* CsCl-type CsAu: sX-LDA theoretical smallest direct gap 1.270 eV
* NaBaAgSnTe2S2 (space group C2): r2SCAN (remark: doubtful: the cell and its end members may not have kept one structure) energy relative to the composition-weighted average of NaBaAgSnS4 and NaBaAgSnTe4 in their I-4 forms 17.45 meV/atom
* Ga2Al2P3Bi (space group P3m1): HSE06 electronic density of states near the Fermi level (within about 0.2 eV) 0.095 states/eV per atom
* LaLuCu2O2Te2 (space group P4mm): HSE06 formation enthalpy -1.99 eV per atom
* BaCaAg2Sn2 (space group C2): BEEF-vdW electronic density of states near the Fermi level (within about 0.4 eV) 0.341 states/eV per atom, energy relative to the composition-weighted average of BaAgSn and CaAgSn in their Imm2 forms 13.53 meV/atom
* AgZrZnSn (space group Pmmm): r2SCAN formation enthalpy -0.29 eV per atom
* BaMgOPo (space group P63mc), +3% biaxial strain in the (0001) plane: PBEsol+D3(BJ)-ATM+SOC lowest optical phonon frequency at Γ (imaginary shown as negative) 42.41 1/cm
* zinc-blende CdS (space group F-43m), -0.5% biaxial strain in the (110) plane: HSE06 theoretical band gap Eg 1.90 eV; vs experimental value: unstrained CdS (sphalerite, F-43m): band gap 2.42 eV (298 K)
* MnAu5 (space group P-62m), at 6 GPa: PBEsol+DMFT largest local d moment surviving at long times in the paramagnet 3.880 μ_B, maximum equal-time d-shell moment 3.962 μ_B
* TiRu2IrAl2 (space group Cmmm): r2SCAN crystallographic density Dx 10.02 g/cm^3, average distance from each atom to its closest neighbor 2.589 Å, lattice parameter a 4.293 Å, unit-cell parameter b 12.64 Å, cell parameter along the c axis 3.030 Å, avg. NN distance at the Ir site (8 neighbors) 2.618 Å
* TiHg (space group Pmma): HSE06 (remark: without LO-TO splitting) maximum zone-center phonon frequency (no LO-TO splitting) 234 1/cm
* Cs2ThSnS4 (space group P2/m): r2SCAN avg. NN distance at the Cs site (6 neighbors) 3.530 Å